compound, space group, system, theory, remark, result
IrRu5Ti6, Immm, "(001) face, 19.4 Å film", PBEsol, -, surface formation energy 2.74 J/m2
Al5NiRu4, P4/mmm, -, PBEsol, -, wavenumber of the lowest-lying optical phonon at the Brillouin zone centre (negative if imaginary) 84.62 cm-1
Sn2V, I4/mcm, "(101) face, 10.3 Å film", PBEsol, -, E_vac − EF 4.36 eV
Mg4NiSc5, P4/mmm, -, PBEsol, "doubtful: a missing or small moment may come from starting with too little spin, or none", largest local magnetic moment (spin contribution) 0.037 Bohr magnetons; spin polarization near EF 1.91 %
AgIn2MnSe4, I-42m, -, HSE06, -, magnetization M 0.55 μB/atom
CoNi3Cu6, C2, -, SevenNet-0 (machine-learned potential), -, bulk modulus 150 GPa
CrW8, I4/mmm, "neutral tungsten-site vacancy (14-fold site), 27-atom cell", r2SCAN, -, DOS within ~0.4 eV of EF 0.539 states/eV per atom
MgScZr, -, "(100)-oriented film, about 8 Å thick, with Cd for the outermost Mg", LDA, -, E_vac − EF 3.01 eV
MgZn3SeTe3, Cm, "(010) surface, 4.3 Å film", HSE06, -, surface formation energy 0.21 J/m2
ordered Zr0.5Ti0.5O2, P-421m, "(100) face, 7.1 Å film", LDA, doubtful: it includes the strain energy of another functional's geometry, surface formation energy 1.28 J/m2
Bi2Ca2SSr2, I4/mmm, "(100) face, 7.8 Å film", HSE12, doubtful, E_vac − EF 3.23 eV
BaCl6InLi, P312, "neutral hydrogen interstitial, 27-atom cell", PBEsol, -, computed largest energy gap near the Fermi level 2.505 eV; computed occupied-unoccupied gap 0.258 eV